Calculated properties

BaYCuTe3 [P21/m] was studied in r²SCAN+rVV10, where its mean Bader effective charge QB of Ba equals 1.40 e, its mean Bader effective charge QB of Y equals 1.86 e, its mean Bader effective charge QB of Cu equals 0.18 e and its mean Bader effective charge QB of Te equals -1.15 e.

Nb2PtAl [P4/mmm] was studied in r²SCAN (remark: elastically unstable), where its theoretical density equals 10.4 g cm⁻³.

Ca1 Cu4 Ga2 Zn1 [R-3m] was studied in r²SCAN, where its interband contribution to ε2 at 0.5 eV equals 52, its interband contribution to ε2 at 0.75 eV equals 27, its interband contribution to ε2 at 1 eV equals 32, its interband contribution to ε2 at 1.25 eV equals 30, its interband contribution to ε2 at 1.5 eV equals 23 and its interband contribution to ε2 at 2 eV equals 11.

Ba4AuZn [P4/mmm] was studied in r²SCAN+rVV10, where its total spin mag. moment incl. SO coupling equals 0.77 μB per formula unit.

Within r²SCAN shifted to the HSE06 gap, Au1 F6 K1 [R-3m] is found to have a n∞ of 1.68, an ion-clamped dielectric constant of 2.84, a 589 nm refractive index of 1.72, a static electronic birefringence of 0.049, a birefringence Δn at 589 nm of 0.053 and a νd of 28.

Ba3YScS6 [R-3c] was studied in r²SCAN+rVV10, where its elastic constant C11 equals 96.9 GPa, its elastic constant C12 equals 35.4 GPa, its elastic constant C13 equals 27.8 GPa, its elastic constant C33 equals 130 GPa, its elastic constant C44 equals 32.4 GPa and its elastic constant C14 equals 3.3 GPa.

C18H12AuS12 [P-1] was studied in HSE, where its computed band gap equals 0.00 eV.

(NH4)3KCu2Cl8·4H2O [P-4] was studied in r²SCAN+rVV10 shifted to the HSE06 gap, where its index of refraction at 589 nm for light polarized perpendicular to the c-axis equals 1.68 and its refractive index along the c axis at 589 nm equals 1.64.

Within r²SCAN, Na4 O3 Zn1 [Cc] is found to have an energy above hull (E_hull) of 28 meV per atom, a cohesive energy of 3.25 eV per atom and a theoretical density of 2.91 g cm⁻³.

B4 Ca2 Co1 Ir2 Rh2 [Fmmm] was studied in r²SCAN, where its calcium 3d density of states at the Fermi energy per eV per calcium atom equals 0.15, its cobalt 3d density of states at the Fermi energy per eV per cobalt atom equals 0.76, its rhodium 4d density of states at the Fermi energy per eV per rhodium atom equals 0.28, its iridium 5d density of states at the Fermi energy per eV per iridium atom equals 0.50 and its boron 2p density of states at the Fermi energy per eV per boron atom equals 0.35.

Within r²SCAN, Ra1 Tl3 [P6_3/mmc] is found to have an interband contribution to ε2 at 0.5 eV of 33, an interband contribution to ε2 at 0.75 eV of 45, an interband contribution to ε2 at 1 eV of 34, an interband contribution to ε2 at 1.25 eV of 25, an interband contribution to ε2 at 1.5 eV of 32 and an interband contribution to ε2 at 2 eV of 20.

Within r²SCAN, Al1 F6 Li1 Na2 [P2_1/c] is found to have a magnitude of CQ(Li) of 0.016 MHz, a highest-frequency Li NQR line of 0.009 MHz, an electric field gradient Vzz at Al of -0.081 ×10²¹ V/m², a quadrupole asymmetry parameter for aluminum of 0.40, a magnitude of CQ(Al) of 0.287 MHz and a highest-frequency Al NQR line of 0.084 MHz.